Computed values

r²SCAN+rVV10 shifted to the HSE06 gap predicts that Rb2CdBr3Cl in Immm has a photon energy hν at the 1 per micron onset of direct absorption of 4.17 eV, a theoretical absorption threshold measured from the band-gap energy of 0.36 eV, a photon energy hν at the 10 per micron onset of direct absorption of 4.87 eV, an α at 589 nm (direct transitions only) of 0.00 per μm and a photovoltaic efficiency limit of a 0.5 μm film from direct optical transitions of 0.0 %.

r²SCAN+rVV10 shifted to the HSE06 gap predicts that K3TmY2S6 in C2/m (remark: 4f levels left out) has a photon energy hν at the 1 per micron onset of direct absorption of 4.03 eV, a theoretical absorption threshold measured from the band-gap energy of 0.75 eV, a photon energy hν at the 10 per micron onset of direct absorption of 4.09 eV, an α at 589 nm (direct transitions only) of 0.00 per μm and a photovoltaic efficiency limit of a 0.5 μm film from direct optical transitions of 0.0 %.

r²SCAN shifted to the HSE06 gap predicts that HfPN3 in C2/c has a photon energy hν at the 1 per micron onset of direct absorption of 4.08 eV, a theoretical absorption threshold measured from the band-gap energy of 0.54 eV, a photon energy hν at the 10 per micron onset of direct absorption of 4.37 eV, an α at 589 nm (direct transitions only) of 0.00 per μm and a photovoltaic efficiency limit of a 0.5 μm film from direct optical transitions of 0.0 %.

r²SCAN shifted to the HSE06 gap + SOC gives Tl2Mg(SeO3)2 in R-3m a photon energy hν at the 1 per micron onset of direct absorption of 3.71 eV, a theoretical absorption threshold measured from the band-gap energy of 0.12 eV, a photon energy hν at the 10 per micron onset of direct absorption of 4.28 eV, an α at 589 nm (direct transitions only) of 0.00 per μm and a photovoltaic efficiency limit of a 0.5 μm film from direct optical transitions of 0.5 %.

r²SCAN shifted to the HSE06 gap predicts that ordered Li2Zr0.5Ti0.5O3 in C2 has a photon energy hν at the 1 per micron onset of direct absorption of 5.30 eV, a theoretical absorption threshold measured from the band-gap energy of 0.25 eV, a photon energy hν at the 10 per micron onset of direct absorption of 5.47 eV, an α at 589 nm (direct transitions only) of 0.00 per μm and a photovoltaic efficiency limit of a 0.5 μm film from direct optical transitions of 0.0 %.

r²SCAN+rVV10 shifted to the HSE06 gap predicts that BaZnOTe in P63mc has a photon energy hν at the 1 per micron onset of direct absorption of 3.07 eV, a theoretical absorption threshold measured from the band-gap energy of 0.02 eV, a photon energy hν at the 10 per micron onset of direct absorption of 3.31 eV, an α at 589 nm (direct transitions only) of 0.00 per μm and a photovoltaic efficiency limit of a 0.5 μm film from direct optical transitions of 3.8 %.

r²SCAN+rVV10 shifted to the HSE06 gap gives FrRbTl2Cl8 in I-4 a photon energy hν at the 1 per micron onset of direct absorption of 3.85 eV, a theoretical absorption threshold measured from the band-gap energy of 0.00 eV, a photon energy hν at the 10 per micron onset of direct absorption of 4.17 eV, an α at 589 nm (direct transitions only) of 0.00 per μm and a photovoltaic efficiency limit of a 0.5 μm film from direct optical transitions of 0.2 %.

r²SCAN shifted to the HSE06 gap gives bradleyite (Na3Mg(CO3)(PO4)) a photon energy hν at the 1 per micron onset of direct absorption of 7.62 eV, a theoretical absorption threshold measured from the band-gap energy of 1.10 eV, a photon energy hν at the 10 per micron onset of direct absorption of 8.25 eV, an α at 589 nm (direct transitions only) of 0.00 per μm and a photovoltaic efficiency limit of a 0.5 μm film from direct optical transitions of 0.0 %.

r²SCAN+rVV10 shifted to the HSE06 gap predicts that MgInPuCl6 in P-31c has a photon energy hν at the 1 per micron onset of direct absorption of 3.36 eV, a theoretical absorption threshold measured from the band-gap energy of 0.22 eV, a photon energy hν at the 10 per micron onset of direct absorption of 5.70 eV, an α at 589 nm (direct transitions only) of 0.00 per μm and a photovoltaic efficiency limit of a 0.5 μm film from direct optical transitions of 1.0 %.

r²SCAN+rVV10 shifted to the HSE06 gap gives C5H7NO in P21/c a photon energy hν at the 1 per micron onset of direct absorption of 4.41 eV, a theoretical absorption threshold measured from the band-gap energy of 0.04 eV, a photon energy hν at the 10 per micron onset of direct absorption of 4.56 eV, an α at 589 nm (direct transitions only) of 0.00 per μm and a photovoltaic efficiency limit of a 0.5 μm film from direct optical transitions of 0.0 %.

r²SCAN shifted to the HSE06 gap gives PdAsO4·H2O in C2/c a photon energy hν at the 1 per micron onset of direct absorption of 2.89 eV, a theoretical absorption threshold measured from the band-gap energy of 0.04 eV, a photon energy hν at the 10 per micron onset of direct absorption of 2.93 eV, an α at 589 nm (direct transitions only) of 0.00 per μm and a photovoltaic efficiency limit of a 0.5 μm film from direct optical transitions of 6.0 %.

r²SCAN shifted to the HSE06 gap predicts that SrTcTeO6 in P312 has a photon energy hν at the 1 per micron onset of direct absorption of 3.10 eV, a theoretical absorption threshold measured from the band-gap energy of 0.15 eV, a photon energy hν at the 10 per micron onset of direct absorption of 3.65 eV, an α at 589 nm (direct transitions only) of 0.00 per μm and a photovoltaic efficiency limit of a 0.5 μm film from direct optical transitions of 3.1 %.

r²SCAN shifted to the HSE06 gap gives NaAlO2 (sodium aluminate) in Pna21 a photon energy hν at the 1 per micron onset of direct absorption of 6.38 eV, a theoretical absorption threshold measured from the band-gap energy of 0.70 eV, a photon energy hν at the 10 per micron onset of direct absorption of 6.79 eV, an α at 589 nm (direct transitions only) of 0.00 per μm and a photovoltaic efficiency limit of a 0.5 μm film from direct optical transitions of 0.0 %.

r²SCAN+rVV10 shifted to the HSE06 gap gives C5H10ClN3 in P21/c a photon energy hν at the 1 per micron onset of direct absorption of 5.97 eV, a theoretical absorption threshold measured from the band-gap energy of 0.42 eV, a photon energy hν at the 10 per micron onset of direct absorption of 6.02 eV, an α at 589 nm (direct transitions only) of 0.00 per μm and a photovoltaic efficiency limit of a 0.5 μm film from direct optical transitions of 0.0 %.

r²SCAN+rVV10 shifted to the HSE06 gap gives CH8N10 in P-1 a photon energy hν at the 1 per micron onset of direct absorption of 6.30 eV, a theoretical absorption threshold measured from the band-gap energy of 0.06 eV, a photon energy hν at the 10 per micron onset of direct absorption of 7.36 eV, an α at 589 nm (direct transitions only) of 0.00 per μm and a photovoltaic efficiency limit of a 0.5 μm film from direct optical transitions of 0.0 %.

r²SCAN+U+rVV10 shifted to the HSE06 gap predicts that MnThI6 in P-31m has a photon energy hν at the 1 per micron onset of direct absorption of 3.29 eV, a theoretical absorption threshold measured from the band-gap energy of 0.34 eV, a photon energy hν at the 10 per micron onset of direct absorption of 3.80 eV, an α at 589 nm (direct transitions only) of 0.00 per μm and a photovoltaic efficiency limit of a 0.5 μm film from direct optical transitions of 2.0 %.

r²SCAN shifted to the HSE06 gap predicts that CmAsO3 in P21/m has a photon energy hν at the 1 per micron onset of direct absorption of 4.04 eV, a theoretical absorption threshold measured from the band-gap energy of 0.13 eV, a photon energy hν at the 10 per micron onset of direct absorption of 4.57 eV, an α at 589 nm (direct transitions only) of 0.00 per μm and a photovoltaic efficiency limit of a 0.5 μm film from direct optical transitions of 0.0 %.

r²SCAN+rVV10 shifted to the HSE06 gap gives Sr2OTe in P4/nmm a photon energy hν at the 1 per micron onset of direct absorption of 3.22 eV, a theoretical absorption threshold measured from the band-gap energy of 0.42 eV, a photon energy hν at the 10 per micron onset of direct absorption of 3.94 eV, an α at 589 nm (direct transitions only) of 0.00 per μm and a photovoltaic efficiency limit of a 0.5 μm film from direct optical transitions of 2.4 %.

r²SCAN shifted to the HSE06 gap gives CdSiN2 in Pna21 a photon energy hν at the 1 per micron onset of direct absorption of 3.79 eV, a theoretical absorption threshold measured from the band-gap energy of 0.99 eV, a photon energy hν at the 10 per micron onset of direct absorption of 4.45 eV, an α at 589 nm (direct transitions only) of 0.00 per μm and a photovoltaic efficiency limit of a 0.5 μm film from direct optical transitions of 0.3 %.

r²SCAN shifted to the HSE06 gap gives Ba2MgO3 in C2/c a photon energy hν at the 1 per micron onset of direct absorption of 5.28 eV, a theoretical absorption threshold measured from the band-gap energy of 0.19 eV, a photon energy hν at the 10 per micron onset of direct absorption of 5.60 eV, an α at 589 nm (direct transitions only) of 0.00 per μm and a photovoltaic efficiency limit of a 0.5 μm film from direct optical transitions of 0.0 %.

r²SCAN+rVV10 shifted to the HSE06 gap predicts that C4H6N2O in Fdd2 has a photon energy hν at the 1 per micron onset of direct absorption of 5.10 eV, a theoretical absorption threshold measured from the band-gap energy of 0.01 eV, a photon energy hν at the 10 per micron onset of direct absorption of 5.29 eV, an α at 589 nm (direct transitions only) of 0.00 per μm and a photovoltaic efficiency limit of a 0.5 μm film from direct optical transitions of 0.0 %.

r²SCAN+rVV10 shifted to the HSE06 gap gives SiPF in R3m a photon energy hν at the 1 per micron onset of direct absorption of 4.00 eV, a theoretical absorption threshold measured from the band-gap energy of 0.64 eV, a photon energy hν at the 10 per micron onset of direct absorption of 4.51 eV, an α at 589 nm (direct transitions only) of 0.00 per μm and a photovoltaic efficiency limit of a 0.5 μm film from direct optical transitions of 0.2 %.

r²SCAN shifted to the HSE06 gap gives InHf3F15 in R-3c a photon energy hν at the 1 per micron onset of direct absorption of 8.72 eV, a theoretical absorption threshold measured from the band-gap energy of 0.16 eV, a photon energy hν at the 10 per micron onset of direct absorption of 8.86 eV, an α at 589 nm (direct transitions only) of 0.00 per μm and a photovoltaic efficiency limit of a 0.5 μm film from direct optical transitions of 0.0 %.

r²SCAN shifted to the HSE06 gap gives NaHSeO4 (sodium hydrogen selenate) in P21/c a photon energy hν at the 1 per micron onset of direct absorption of 6.31 eV, a theoretical absorption threshold measured from the band-gap energy of 0.47 eV, a photon energy hν at the 10 per micron onset of direct absorption of 6.91 eV, an α at 589 nm (direct transitions only) of 0.00 per μm and a photovoltaic efficiency limit of a 0.5 μm film from direct optical transitions of 0.0 %.